With r2SCAN on HSE06 geometries, we obtain for a defect pair of a N substitutional and an Al substitutional (N_Si–Al_Si) in diamond cubic elemental silicon (Fd-3m, no. 227) (charge -1, spin 1/2, about Cs symmetry, nucleus: Si with 4 Si at 2.33 to 2.35 Å, 2.33 Å from the atom with the most spin) (remark: the isotropic part lacks core polarization) a ²⁹Si a_iso of 8.85 MHz and a b(²⁹Si) (A∥ = a + 2b) of -0.94 MHz.